Calculated properties

With RPA@r²SCAN, we obtain for Pt1 Si2 (space group Pnnm) a ΔE_f of -0.37 eV/atom.